DFT results

| crystal | system | functional | remark | greatest depth of the Xe (below the host's highest atom, negative above it) [Å] | greatest recoil energy of any of the slab's atoms [eV] |
|---|---|---|---|---|---|
| adsorbate-free buckled-dimer Si(100)-p(2×2) surface | one impact of a neutral 25 eV Xe atom, incident perpendicular to a 0 K slab, targeted 0.1 Å from the uppermost Si atom, undeflected path passing 0.10 Å from a top Si atom and 1.82 Å from one 1.4 Å below the top | RPBE molecular dynamics | not checked against measurements; one trajectory, not a mean | 2.22 | 9.28 |